Computed values

Q: What does transition-state theory on r2SCAN+rVV10 give for the etch step (*O)SiF3 + H(g) → *O• + SiHF3(g) (H• breaking the last Si-O back bond, from the Si side; once the site has reacted with 1 HF) on (0001)-oriented α-quartz (SiO2) with surface fluorine at an areal density of 9.7 atoms/nm² (computational cell spanning 1.44 nm² in the surface plane) (remark: this method missed its lab check on barriers; a lower path may exist; semilocal DFT tends to lower or remove radicals' barriers)?
A: The log10 of the rate of crossing the barrier in s⁻¹ (from the gas at 1 Torr, per free site, 25 °C) is -31.0, the log10 of the rate of crossing the barrier in s⁻¹ (from the gas at 1 Torr, per free site, 250 °C) is -15.5 and the log10 of the rate of crossing the barrier in s⁻¹ (from the gas at 1 Torr, per free site, 600 °C) is -7.3.